r2SCAN+rVV10 run on Ga4Bi3As (space group P-43m, #215) finished: ΔH_f = -0.06 eV per atom
r²SCAN run on SrAg3GaSe4 (space group Pnma, #62) finished: ΔH_f = -0.76 eV per atom
r2SCAN+U run on BaCuFeF6 (space group P21/c) finished: ΔH_f = -2.84 eV per atom
r²SCAN run on ZnSiO3 (space group R-3, #148) finished: ΔH_f = -2.38 eV per atom; vs experiment: ZnSiO3 (phase not stated): formation enthalpy -1263 kJ/mol (298 K)
r²SCAN run on VSi6C6HS2 (space group P3m1, #156) finished: ΔH_f = -0.39 eV per atom
r²SCAN run on Mg3IrO6 (space group R-3, #148) finished: ΔH_f = -2.07 eV per atom
r2SCAN+rVV10 run on MgPNS2 (space group P-3, #147) finished: ΔH_f = -0.76 eV per atom
r²SCAN run on ScGaO2 (space group P-3m1, #164) finished: ΔH_f = -2.55 eV per atom
r2SCAN+rVV10 run on BaZnSbTe4 (space group Pnnm, #58) finished: ΔH_f = -0.76 eV per atom
r2SCAN+rVV10 run on Bi3S5 (space group C2/m) finished: ΔH_f = -0.40 eV per atom
r²SCAN run on Cu2HfO4 (space group P2_1, #4) finished: ΔH_f = -2.02 eV per atom
r2SCAN+U run on LiBa4MnW2O12 (space group P3m1) finished: ΔH_f = -2.77 eV per atom